Calculated properties

Task: estimate the HSE06+D3 result for a two-dimensional (2D) nanosheet of monoclinic Hf3Se4Te2 (C2/m) (2 monolayers).
Answer: energy of cleavage 0.26 J/m²

Q: What does r2SCAN+rVV10 give for a two-dimensional (2D) nanosheet of rhombohedral PbSnSe2 (R3m) (2 monolayers)?
A: The energy of cleavage is 1.06 J/m².

Task: estimate the LDA result for a two-dimensional (2D) nanosheet of rhombohedral CoSe (R-3m) (1L).
Answer: energy of cleavage 0.21 J/m²

Q: What does r2SCAN+rVV10 give for a two-dimensional (2D) nanosheet of monoclinic YFeF6 (C2/m) (1L)?
A: The energy of cleavage is 0.38 J/m².